rev-vdW-DF2//r2SCAN+rVV10 gives the etch step (*Si)2(*SiCl)Si• + CH3F(g) → (*Si)2(*SiCl)SiF + CH3(g) (the dangling bond taking F from CH3F) on Cl-Si(100) surface (2×1, 1 Cl on each dimer atom) (in-plane cell area of 1.18 nm²) (remark: not checked against measurements) an adsorption energy E_ads before reaction (negative = exothermic) of -0.21 eV, a ΔE_rxn with reactants and products at infinite separation of -0.70 eV, a ΔE (separated reactants → adsorbed products) of -0.81 eV and a desorption energy E_des of the volatile product of 0.11 eV.